conversion of adsorbed RuO(OH) and adsorbed hydrogen into adsorbed RuO and adsorbed H2O on Ru(0001) by optB88-vdW//rev-vdW-DF2 (remark: this method puts whole depositions too far uphill) → ΔE of reaction with adsorbates at infinite separation 0.79 eV
gas-phase reaction TiCl3(OEt) → TiCl3 + OEt by CCSD(T)//PBE0-D3(BJ) (remark: not checked against measurements) → bond-breaking enthalpy at 298 K 412.4 kJ/mol
beta-silicon nitride, vacancy-C pair (v_N–C_N), global-minimum configuration found for each charge state by DFT-r2SCAN (remark: not checked against measurements) → Ω_rel for q = -1 with EF at the valence-band maximum 1.0 Å^3, ΔV_rel (q = -1, EF = EC) -1.3 Å^3
tetragonal (P42/nmc) HfO2:Ca with Ca at a cation-site fraction of 6.25% and compensating V_O at an O-site fraction of 3.12%, coherent with the (001) plane of the polar phase at +2% biaxial strain, in its own most stable orientation, one SQS supercell (Hf30Ca2O62) by DFT (LDA) (remark: not checked against measurements; the tetragonal cell is distorted, and is tetragonal only on average) → short lattice constant of the pseudocubic cell 4.973 Å, median of the three pseudocubic lattice parameters 5.080 Å, maximum pseudocubic lattice parameter 5.294 Å
gas-phase electron-impact dissociative ionization As(SH)2 + e⁻ → SH⁺ + As(SH) + 2e⁻ by CCSD(T)//ωB97X-D3(BJ) (remark: not checked against measurements) → Eth (thermochemical, 0 K) 12.82 eV
clean (111) facet of Cu, full inhibitor layer of pyrrole (bound by pyrrole → C4H4N* + ½ H2), 4.0 molecules per nm² in a 1.48 nm² surface cell by rev-vdW-DF2//r²SCAN+rVV10 (remark: r2SCAN+rVV10 missed its lab check on layers' densities and losses; the full layer is unfavourable at 200 °C and 100 Pa) → total reaction energy of the layer divided by its number of molecules -0.08 eV, reaction energy for refilling the vacancy left by the most weakly bound molecule 0.03 eV
Cu2Sb (P4/nmm) by DFT-r2SCAN (remark: not checked against measurements) → spin-summed Fermi surface area 26.2 Å⁻², ⟨vF⟩ 10.2 ×10⁵ m/s, density of states at the Fermi level 0.270 states/(eV atom)
germanium–hydrogen bond scission in GeF3-H on reaction with HF2⁻ under aqueous conditions, plus 3 explicit H2O, etchant conc. 1 M, proceeding associatively by DLPNO-CCSD(T)/CBS//B3LYP-D4 plus ωB97M-V/SMD solvation (remark: this method missed its lab check; ωB97M-V's barriers for Ge and SiGe are far above those from measured etch rates) → largest free energy barrier at 25 °C measured from the reactants or any preceding minimum 69.3 kJ/mol, per-bond log10 TST rate (rate in s⁻¹) for 1 M etchant at T = 25 °C 0.7
a-In–Ga–Zn–O with cation ratio In:Ga:Zn = 2:1:1, Zn atom (bonded to 4 O; 3.64 Å from the defect) at an O vacancy (charge +2; the missing O was bonded to 3 In and 1 Zn; nearest metals Zn at 2.1 Å, In at 2.2 Å, In at 2.8 Å, In at 2.9 Å and Ga at 3.1 Å) by HSE06 on r²SCAN geometries (remark: such values missed their lab check; a learned potential made the glass; includes a lasting rearrangement of the glass; the sign means little, as η is near 1) → QCC C_Q for Zn-67 -23.7 MHz
zinc-blende Si0.5Ge0.5, F-P pair (F_i–P_Si), an ordered alloy, charge 0, atom: F with 1 Si at 1.84 Å, part of the defect by r²SCAN ΔSCF (remark: such values missed their lab check, which had only other elements; one k-point can split like atoms by about 0.3 eV) → F 1s core-level binding energy shift relative to interstitial F in charge state -1 0.33 eV, F 1s BE shift due to initial-state effects, relative to the F_i defect at q = -1 0.31 eV, final-state relaxation contribution to the F 1s BE shift (reference: F interstitial at charge -1) 0.02 eV
EtOH adsorbed on bare AlN(10-10), coverage 1.08 per nm², intact by r²SCAN+rVV10 (remark: at best metastable, as a reacted form is lower in r2SCAN+rVV10) → net Bader charge of the adsorbate -0.06 e, adsorption-induced vacuum level shift -1.12 eV
Hf(OiPr)4 adsorbed on Si(100)-(2×1), with one H on each dimer atom, not dissociated, surface concentration 0.42E14 cm-2 by ωB97M-V//r²SCAN+rVV10 (remark: not checked against measurements; counts from the monomer, though the vapour can be largely dimers) → adsorption energy (negative if bound) -0.92 eV